Calculated properties

Ba7Ge(BO3)6 in R-3
functional: r²SCAN
energy separation between the two highest valence bands: 0.00 eV

SrAg2TeSe in P3m1, #156
functional: r²SCAN+rVV10
energy separation between the two highest valence bands: 0.00 eV